DFT results

The reaction FeCl2* + CO(g) → FeCl2(CO)* at the added Fe atom (originally bonded to 4 Fe) on adatom on Fe(110) (in-plane supercell area: 1.44 nm2) was studied in rev-vdW-DF2//r²SCAN+rVV10 (remark: not checked against measurements; a ligand lies nearer to the terrace than to the adatom; a state may be metastable), where its ligand uptake energy (negative = exothermic) equals -2.29 eV.